| crystal | space group | theory | result |
|---|---|---|---|
| AgCdScBr₆ | P-31c, #163 | r2SCAN+rVV10 | average QTAIM charge of Ag 0.58 e; average QTAIM charge of Cd 1.09 e; average QTAIM charge of Sc 1.92 e; average QTAIM charge of Br -0.60 e |
| Mn₂Pd₅Au₅ | C2/m, #12 | r²SCAN | average QTAIM charge of Mn 1.06 e; average QTAIM charge of Pd -0.11 e; average QTAIM charge of Au -0.31 e |
| CaYPd2Al4 | Amm2 | r²SCAN | average QTAIM charge of Ca 1.35 e; average QTAIM charge of Y 1.65 e; average QTAIM charge of Pd -3.12 e; average QTAIM charge of Al 0.81 e |
| Pb₈Y₆OF₃₂ | R-3, #148 | r²SCAN | average QTAIM charge of Pb 1.61 e; average QTAIM charge of Y 2.41 e; average QTAIM charge of O -1.25 e; average QTAIM charge of F -0.81 e |
| Ba₂AgZn₂ | Amm2, #38 | r²SCAN | average QTAIM charge of Ba 1.12 e; average QTAIM charge of Ag -0.84 e; average QTAIM charge of Zn -0.70 e |
| ScPtSi₃ | Cmmm, #65 | r²SCAN | average QTAIM charge of Sc 1.62 e; average QTAIM charge of Pt -2.71 e; average QTAIM charge of Si 0.36 e |
| BaCoO₂Br | Cmcm, #63 | r2SCAN+U | average QTAIM charge of Ba 1.62 e; average QTAIM charge of Co 1.46 e; average QTAIM charge of O -1.14 e; average QTAIM charge of Br -0.80 e |
| La₂CoIr₃Ge₄ | P-4m2, #115 | r²SCAN | average QTAIM charge of La 1.63 e; average QTAIM charge of Co -0.06 e; average QTAIM charge of Ir -1.24 e; average QTAIM charge of Ge 0.13 e |
| AlB2-type YB2 | P6/mmm | r²SCAN | average QTAIM charge of Y 1.64 e; average QTAIM charge of B -0.82 e |
| Sr₂Ir₄SnAs₃ | P-4m2, #115 | r²SCAN | average QTAIM charge of Sr 1.40 e; average QTAIM charge of Ir -0.81 e; average QTAIM charge of Sn 0.74 e; average QTAIM charge of As -0.10 e |
| BaSrPb₂I₈ | P2/m, #10 | r2SCAN+rVV10 | average QTAIM charge of Ba 1.51 e; average QTAIM charge of Sr 1.55 e; average QTAIM charge of Pb 1.06 e; average QTAIM charge of I -0.65 e |
| Sc₂MgPd₄Zn | R-3m, #166 | r²SCAN | average QTAIM charge of Sc 1.64 e; average QTAIM charge of Mg 1.57 e; average QTAIM charge of Pd -1.26 e; average QTAIM charge of Zn 0.20 e |
| MgAu₁₂Zn₆ | R-3, #148 | r²SCAN | average QTAIM charge of Mg 1.65 e; average QTAIM charge of Au -0.44 e; average QTAIM charge of Zn 0.60 e |
| Ni₈PdP₂ | P-1, #2 | r²SCAN | average QTAIM charge of Ni 0.11 e; average QTAIM charge of Pd -0.30 e; average QTAIM charge of P -0.27 e |
| HfGeTe3 | Pnma | r2SCAN+rVV10 | average QTAIM charge of Hf 1.83 e; average QTAIM charge of Ge 0.43 e; average QTAIM charge of Te -0.75 e |
| LaMn₂Al₂C | P4/mmm, #123 | r²SCAN | average QTAIM charge of La 1.34 e; average QTAIM charge of Mn -0.01 e; average QTAIM charge of Al 0.05 e; average QTAIM charge of C -1.42 e |
| Ca₂Ga₂SiO₆(OH)₂ | I-42m, #121 | r²SCAN | average QTAIM charge of Ca 1.63 e; average QTAIM charge of Ga 1.96 e; average QTAIM charge of H 0.56 e; average QTAIM charge of Si 3.32 e; average QTAIM charge of O -1.45 e |
| Ca₂Au₅Si₃ | Cmc2₁, #36 | r²SCAN | average QTAIM charge of Ca 1.43 e; average QTAIM charge of Au -0.83 e; average QTAIM charge of Si 0.43 e |
| Ag4BrF3 | Cmmm | r²SCAN | average QTAIM charge of Ag 0.68 e; average QTAIM charge of Br -0.44 e; average QTAIM charge of F -0.76 e |
| BaIrPd₂Ga₄ | R-3m, #166 | r²SCAN | average QTAIM charge of Ba 1.21 e; average QTAIM charge of Ir -1.05 e; average QTAIM charge of Pd -0.71 e; average QTAIM charge of Ga 0.32 e |
| C₂₀H₂₈CuN₁₀O₈ | P-1, #2 | r2SCAN+rVV10 | average QTAIM charge of Cu 1.18 e; average QTAIM charge of C 0.54 e; average QTAIM charge of O -0.73 e; average QTAIM charge of N -0.88 e; average QTAIM charge of H 0.10 e |
| Zr₃Pd₃Sb₄ | I-43d, #220 | r²SCAN | average QTAIM charge of Zr 1.67 e; average QTAIM charge of Pd -1.12 e; average QTAIM charge of Sb -0.41 e |
| Mg30MnAlO32 | P4/mmm | r2SCAN+U | average QTAIM charge of Mg 1.74 e; average QTAIM charge of Mn 0.81 e; average QTAIM charge of Al 2.57 e; average QTAIM charge of O -1.74 e |
| TaAl | Cmmm, #65 | r²SCAN | average QTAIM charge of Ta -0.30 e; average QTAIM charge of Al 0.30 e |